Computed values

At the rVV10 level, CdSn2I6 (C2/m) (+1% uniaxial strain along [100], other dimensions held) (remark: without LO-TO splitting) shows a highest zone-center phonon of 131 cm⁻¹.
At the DFT-PBEsol level, CsK2Br3 (Immm) (pressurized to 6 GPa) (remark: without LO-TO splitting) shows a highest zone-center phonon of 186 cm⁻¹.
At the MACE-MPA-0 (machine-learned potential) level, Ta3ZrVN5 (P3m1) (remark: without LO-TO splitting) shows a highest zone-center phonon of 529 cm⁻¹.
At the DFT-PBEsol level, NaCl-type SnAs (remark: without LO-TO splitting) shows a highest zone-center phonon of 95 cm⁻¹.